Calculated properties

Zn2PN3 (space group Cc, monoclinic), species: N2, start: crystal
functional: r2SCAN meta-GGA
remark: the crystal is unstable
decomposition energy per N2 released: 1.61 eV per molecule

AcMnN2 (space group C2)
functional: r2SCAN meta-GGA
decomposition energy per N2 released: 3.29 eV per molecule
weight fraction released as N2 in the first step: 4.5 %